Computed values

According to DFT (LDA), the point defect Ta_{Zr} in Sc2ZrAl6 (#191) (1 in 6) has a near-Fermi-level density of states (DOS, window half-width ≈ 0.4 eV) of 0.402 states/eV per atom. At the DFT (PBEsol) level, the neutral point defect V_{Co} in CaCo3B2 (#191) (36-atom cell) shows a near-Fermi-level density of states (DOS, window half-width ≈ 0.4 eV) of 0.523 states/eV per atom. According to DFT (PBEsol), the neutral point defect Zr_{Ga} in ZrGaAl (#62) (24-atom cell) has a near-Fermi-level density of states (DOS, window half-width ≈ 0.4 eV) of 0.456 states/eV per atom. According to SCAN+rVV10, Sr2Zn6In (#164) has a near-Fermi-level density of states (DOS, window half-width ≈ 0.4 eV) of 0.410 states/eV per atom. At the r2SCAN+SOC level, the point defect Cr_{Mo} (next to 2 Mo, 4 Nb and 2 Ti) in TiNb2Mo5 (#139) (5% Cr) (remark: doubtful: the k-mesh, or the interpolation on it, may be too coarse) shows a near-Fermi-level density of states (DOS, window half-width ≈ 0.4 eV) of 0.782 states/eV per atom. According to MVS, Sr3MgIn2 (#10) has a near-Fermi-level density of states (DOS, window half-width ≈ 0.4 eV) of 0.577 states/eV per atom. At the TM level, SrCaAu3Ag (C2) shows a near-Fermi-level density of states (DOS, window half-width ≈ 0.4 eV) of 0.354 states/eV per atom. According to r2SCAN+SOC, SrCa2Ir (#63) has a near-Fermi-level density of states (DOS, window half-width ≈ 0.4 eV) of 0.523 states/eV per atom.